Simulation summary

At the HISS level, O interstitial defect in a low-density amorphous InGaZnO$_4$ network (5.53 g cm⁻³) (site that forms a peroxide in charge state 0, with one O bonded to Zn at 1.96 Å and In at 2.13 Å and the other to In at 2.18, 2.24 and 2.33 Å, E$_F$ at the CBM, relative to ½O$_2$) (remark: a learned potential made the glass; not checked against measurements, and a related check on crystals missed; one site in one model) shows an energy of formation for charge state 0 of 0.37 eV.

At the DFT-r2SCAN level, wurtzite-type GaN with gadolinium substituted on 41.7% of the cation sites (zero stress, one Ga$_{28}$Gd$_{20}$N$_{48}$ special quasirandom structure (SQS), single-domain) (remark: not checked against measurements) shows a C$_{11}$ of 199 GPa, a C$_{12}$ of 110 GPa, a C$_{13}$ of 111 GPa, a C$_{33}$ of 196 GPa and a C$_{44}$ of 51 GPa.

At the optB88-vdW//r2SCAN+rVV10 level, the reaction imidazole → N2C3H3* + H* (by N-H scission, opening one of the surface's Si-N bonds) on amorphous Si3N4 with 4.3 NH2 and 4.3 NH per nm² (1.16 nm² cell) (remark: not checked against measurements; its edge-sharing tetrahedra may be unusually reactive; one patch of a glass that a learned potential made; the slab has a lower form) shows an adsorbed-product state energy with respect to the isolated reactants (with annealing of the surface) of -0.78 eV.

According to rev-vdW-DF2, the reaction SiClI* → SiCl* + I* on Si-terminated MnP-type RhSi(011) (axes b < a < c) (remark: not checked against measurements) has a reaction energy for separately adsorbed reactants and products of 0.02 eV.

At the r2SCAN+rVV10 level, the etch step (*O)2SiF2 + CHF3(g) → (*O)SiF3 + *OCHF2 (CHF3 breaking the Si-O back bond) on a-SiO$_2$ with 4.1 F atoms/nm² (Si center, neighbors before reaction F (1.56 Å), F (1.58 Å), O (1.60 Å) and O (1.61 Å), scission of the 1.61 Å bond, 1.45 nm² cell) (remark: one patch of a glass that a learned potential made; one site of one small amorphous model; the surface is metastable, as it has a lower form) shows an out-of-plane dipole change per cell at the transition state (relative to the surface before reaction, positive outwards) of 0.42 e Å and a shift in the cell's outward dipole moment in the adsorbed-product state, referenced to the surface before the step of -0.13 e Å.

At the r2SCAN-D4//ωB97X-D3(BJ) level, loss of neutral NH$_2$ on electron ionization of gas-phase Si(NH$_2$) to leave Si⁺ and 2 free electrons (remark: not checked against measurements) shows a thermochemical threshold at 0 K of 12.59 eV.

According to rev-vdW-DF2, the reaction AlH2(Me-amd)* → AlH(Me-amd)* + H* on Al/Rh-terminated RhAl(110) (Me-amd: N,N'-dimethylacetamidinate) (remark: this method missed its lab check) has a barrier height from the adsorbed reactant to the transition state of 0.05 eV and a transition-state energy relative to the gas-phase reactant of -3.35 eV.

According to LAK on r2SCAN geometries, an O atom (bonded to 1 In, 1 Ga and 1 Zn; 2.76 Å from the defect) at an O vacancy holding two H (charge 0; as two H on metals; the missing O was bonded to 4 In; nearest metals In at 1.9 Å, In at 2.2 Å, In at 2.4 Å, In at 2.4 Å and Ga at 3.4 Å) in amorphous InGaZnO_x (In/Ga/Zn molar ratio 3/1/2) (remark: such values missed their lab check; a learned potential made the glass) has a ¹⁷O C_Q of 3.84 MHz.

According to ωB97M-V/SMD//B3LYP-D4, the second intermediate in the aqueous cleavage of the Si-N bond of Si(NH2)3-NHSi(OH)3 (a cluster model of silicon nitride) by HF with H3O⁺ (3 further explicit waters, etchant at 1 mol/L, its parts already together, associative path; at this point: adduct) has a Si-N WBO (bond to leaving group) of 0.67, an IAO charge on the central Si atom of 1.77 e and an IAO partial charge of the leaving nitrogen atom of -1.21 e.

At the DFT (LDA) level, wurtzite-type Ga$_{0.75}$Sc$_{0.25}$N with boron substituted on 2.08% of the cation sites (fully relaxed, single Ga$_{35}$Sc$_{12}$BN$_{48}$ SQS) (remark: not checked against measurements) shows a stiffened longitudinal acoustic velocity along c of 7.28 km s⁻¹.

At the CCSD(T)//ωB97X-D3(BJ) level, the appearance of I⁺ from gaseous CI$_3$ under electron impact (co-products: CI$_2$ + 2 e⁻) (remark: not checked against measurements) shows a thermochemical threshold at 0 K of 12.06 eV.

At the transition-state theory on HSE06-D3(BJ)//r2SCAN+rVV10 level, B2H6 adsorbed on clean p(2×2)-reconstructed Ge(100) surface with asymmetric dimers (1.28 nm² slab cell, gas phase at 10 Pa) (remark: not checked against measurements) shows a lg θ$_{eq}$ for molecular adsorption at 250 °C, with no reactions considered of -6.5.

According to r2SCAN ΔSCF, an O atom (neighbours Ga at 1.86 Å (which has 5 O), In at 2.10 Å (5 O), In at 2.17 Å (6 O), Ga at 2.31 Å (5 O)) in a-In-Ga-O (cation ratio In:Ga = 1:1) (defect-free, melt-quenched sample 2) (remark: not checked against measurements; a learned potential made the glass) has an O 1s core-level shift (CLS) from the mean O binding energy in the pristine film of 0.05 eV.

According to DFT-r2SCAN, a free-standing (100) nanofilm (thickness 0.69 nm) of tetragonal TaAs (tantalum arsenide) (space group I4$_1$md) (4-layer slab) (remark: not checked against measurements) has an E − E$_{bulk}$ per atom at 0 K of 0.737 eV/atom and an excess energy per unit nominal surface area at 0 K of 2.34 J/m².

According to r2SCAN+rVV10, a full inhibitor layer of (dimethylamino)trimethylsilane (bound by SiMe3(NMe2) + H* → SiC3H9* + C2H7N) on amorphous Al2O3 with 7.2 OH per nm² (1.11 nm² cell, 2.7 molecules per nm²) (remark: one patch of a glass that a learned potential made; the slab has a lower form) has a maximum pinhole diameter after loss of the most weakly bound molecule of 4.5 Å, a fraction of the surface shadowed by the molecules' van der Waals spheres of 0.80, a maximum gap diameter, d$_{max}$ of 3.7 Å and a mean z$_{top}$ of the molecules above the surface of 3.8 Å.

According to DFT-HSE06, a Ru$_\text{i}$ center in 2H-molybdenum diselenide (remark: a lower state may be missing; less sure for a partly filled d or f shell; a charge may not be stable; this method missed its lab check) has an ε(2+/+) − E$_v$ of 0.46 eV, an E$_c$ − ε(2+/+) of 0.95 eV, an ε(+/0) − E$_v$ of 0.60 eV, an E$_c$ − ε(+/0) of 0.82 eV, an ε(−/2−) − E$_v$ of 1.23 eV and an E$_c$ − ε(−/2−) of 0.19 eV.